PBEsol+U predicts that CrF2 (P21/c, no. 14) ((100) plane strained biaxially by +1.2%) has a magnetic moment per atom of 1.33 μB per atom.
r2SCAN meta-GGA gives Sn2ZrSiGe4 (Cm) (Cm order with 0% unlike pairs) a D(E) averaged from about 0.4 eV below to about 0.4 eV above EF of 0.275 states/eV per atom and a ΔE vs. Pm order of -98.55 meV/atom.
SCAN gives CuFeOS (P4/nmm, no. 129) a D(E) averaged from about 0.2 eV below to about 0.2 eV above EF of 0.524 states/eV per atom, a spin polarisation of the electronic states near the Fermi level of -36.36 % and a maximum local spin moment of 3.836 μB.
SevenNet-0 (machine-learned potential) predicts that Pt3PdGe2Si2 (Pm, no. 6) ((001) plane strained biaxially by +3%) has a strain-induced change in total energy of 7.597 meV/atom and a direction-averaged in-plane stress σip (positive for tension) of 2.323 GPa.
r2SCAN meta-GGA predicts that Pb2ZrSnO6 (Amm2, no. 38) (under 3 GPa pressure) has a largest O–ligand distance in the first coordination shell of 2.151 Å and a dilatation ΔV/V of -2.026 %.
r2SCAN meta-GGA gives LaPd2Ge2 (I4/mmm) a crystallographic density Dx of 8.481 g cm⁻³, a mean NN distance of 2.689 Å, a lattice constant a of 4.385 Å, a unit-cell edge length c of 10.12 Å and an average of the 4 shortest interatomic distances from the Pd site of 2.536 Å. In experiments on it, a = 4.338, c = 10.063 Å (CeAl2Ga2 type).
r2SCAN+D3(BJ) predicts that ReSSe (P-3m1, no. 164) ((0001) plane strained biaxially by +1%) has a lattice constant a of 3.248 Å, a unit-cell edge length c of 12.42 Å, a crystallographic density Dx of 8.703 g cm⁻³, a mean NN distance of 2.428 Å, a shortest S nearest-neighbour distance of 2.363 Å and a largest S–ligand distance in the first coordination shell of 2.363 Å.
PET-OMat-S (machine-learned potential) predicts that SnSi6Ge7 (C2, no. 5) has a heat of formation of 0.04 eV per atom.
HSE06@PBE predicts that Ge3Si5 (Amm2, no. 38) has a calculated lowest direct bandgap of 1.120 eV.
GFN1-xTB (tight binding) gives Nb4S3Se5 (P3m1, no. 156) ((0001) plane strained biaxially by +3%) (remark: doubtful: the average over energy may be far from the value at the Fermi level itself, and can even change the other way) a D(E) averaged from about 0.4 eV below to about 0.4 eV above EF of 1.067 states/eV per atom.
PBE+D3(BJ) gives MoCrO6 (Pm, no. 6) a crystallographic density Dx of 3.392 g cm⁻³, a mean NN distance of 1.667 Å, a lattice constant a of 4.295 Å, a b-axis lattice constant of 6.141 Å, a unit-cell edge length c of 4.948 Å and a β (conventional cell) of 113.8 °.
rSCAN predicts that NbPI (P-6m2) (at 2 GPa) has a D(E) averaged from about 0.2 eV below to about 0.2 eV above EF of 0.489 states/eV per atom.